DFT results

Calculations on neutral Ge_{Cu} in hexagonal CuGeSr (No. 194) (24-atom host supercell, chemical potentials taken from the elemental phases) with r2SCAN+SOC yield a defect formation energy of -1.17 eV.
With r2SCAN+rVV10, we obtain for neutral V_{Co} in tetragonal Al₂Co (No. 123) (aluminum-rich, 24 atoms/cell) a defect formation energy of 0.91 eV.
Calculations on neutral V_{Se} (site 4 of 8) in triclinic AlCu₄Ga₃Se₈ (No. 1) (32-atom host supercell, chemical potentials taken from the elemental phases) with r2SCAN (remark: doubtful: it includes the strain energy of another functional's geometry) yield a defect formation energy of 3.09 eV.
With r2SCAN, we obtain for neutral Ag_{Nb} in a sheet of AgNbS₄Ta (28-atom host supercell, chemical potentials taken from the elemental phases) a defect formation energy of 4.74 eV.
Calculations on neutral V_{N} (next to 4 In and 2 Sc) in tetragonal InN₃Sc₂ (No. 123) (48-atom host supercell, chemical potentials taken from the elemental phases) with PBEsol yield a defect formation energy of 1.41 eV.
Calculations on neutral Al_{Ga} in tetragonal AlCo₂GaIr₂Ti₂ (No. 115) (32-atom host supercell, chemical potentials taken from the elemental phases) with PET-OMat-S (machine-learned potential) yield a defect formation energy of -0.69 eV.
Calculations on neutral Oᵢ in hexagonal B₂GeNb₄Sn (No. 187) (32-atom host supercell, chemical potentials taken from the elemental phases) with MS0 (remark: doubtful: it includes the strain energy of another functional's geometry) yield a defect formation energy of -1.35 eV.
With LDA, we obtain for a neutral Se vacancy (next to 4 Pb and 2 Sn) in PbSnSe2 (P-1) (32-atom cell, from the pure elements) (remark: doubtful) a defect formation energy of 2.08 eV.
With r2SCAN, we obtain for neutral Teᵢ in orthorhombic HgTe₂Zn (No. 21) (24-atom host supercell, chemical potentials taken from the elemental phases) (remark: doubtful: the cell may not be fully relaxed) a defect formation energy of 2.11 eV.
With HSE06, we obtain for neutral Liᵢ in cotunnite-type manganese(II) fluoride (No. 62) (manganese-rich, 24 atoms/cell) (remark: not the ground state; doubtful: it includes the strain energy of another functional's geometry) a defect formation energy of 2.10 eV.
Calculations on a neutral Sn vacancy in Al2SnO5 (Cmcm) (48-atom cell, from the pure elements) with HSE06 yield a defect formation energy of 11.28 eV.
Calculations on neutral V_{Au} in hexagonal AuIn₃Pd₅ (No. 193) (36-atom host supercell, chemical potentials taken from the elemental phases) with HSE06 (remark: doubtful: it includes the strain energy of another functional's geometry) yield a defect formation energy of 0.78 eV.
With WC, we obtain for neutral V_{Al} in tetragonal Al₂Mg₆Sr (No. 123) (72-atom host supercell, chemical potentials taken from the elemental phases) (remark: doubtful: it includes the strain energy of another functional's geometry) a defect formation energy of 0.74 eV.
Calculations on neutral S_{Te} in trigonal Hf₃S₅Te (No. 157) (54-atom host supercell, chemical potentials taken from the elemental phases) with rVV10 yield a defect formation energy of -1.46 eV.
Calculations on neutral V_{Sr} in triclinic AsBiO₅Sr (No. 2) (32-atom host supercell, chemical potentials taken from the elemental phases) with r2SCAN+D3(BJ) (remark: doubtful: it includes the strain energy of another functional's geometry) yield a defect formation energy of 11.29 eV.
With PBEsol, we obtain for neutral Siᵢ in orthorhombic CoNi₃Si₈ (No. 65) (24-atom host supercell, chemical potentials taken from the elemental phases) a defect formation energy of 4.27 eV.
Calculations on neutral V_{N} (next to 4 Al) in monoclinic Al₅As₃InN₃ (No. 8) (36-atom host supercell, chemical potentials taken from the elemental phases) with PBEsol yield a defect formation energy of 2.37 eV.
With LDA, we obtain for neutral Cᵢ in orthorhombic GeIrTi (No. 62) (24-atom host supercell, chemical potentials taken from the elemental phases) (remark: doubtful: it includes the strain energy of another functional's geometry) a defect formation energy of 1.26 eV.
With SevenNet-l3i5 (machine-learned potential), we obtain for a neutral Ca vacancy (next to 12 Au and 4 Sn) in Ca3Au8Sn3 (P-1) (28-atom cell, from the pure elements) a defect formation energy of 2.54 eV.
Calculations on a neutral vanadium-on-Ti antisite defect in tetragonal Sb₂TiV₅ (No. 115) (32-atom host supercell, chemical potentials taken from the elemental phases) with r2SCAN yield a defect formation energy of 0.06 eV.
With OFR2, we obtain for neutral V_{Al} (6-fold site) in trigonal Al₃Ir₂ (No. 164) (aluminum-rich, 45 atoms/cell) (remark: doubtful: it includes the strain energy of another functional's geometry) a defect formation energy of 3.15 eV.
Calculations on a neutral vanadium-on-Ag antisite defect in monoclinic AgSrTe₃V (No. 11) (24-atom host supercell, chemical potentials taken from the elemental phases) with r2SCAN yield a defect formation energy of -0.53 eV.
Calculations on neutral Ni_{P} (5-fold site) in tetragonal Ca₂Ni₃P₄ (No. 115) (36-atom host supercell, chemical potentials taken from the elemental phases) with MACE-MPA-0 (machine-learned potential) yield a defect formation energy of 1.57 eV.
With r2SCAN+SOC, we obtain for a neutral Te-on-Pb antisite (site 5 of 6) in Pb6Cd2SeTe7 (Pm) (32-atom cell, from the pure elements) (remark: doubtful: it includes the strain energy of another functional's geometry) a defect formation energy of 1.36 eV.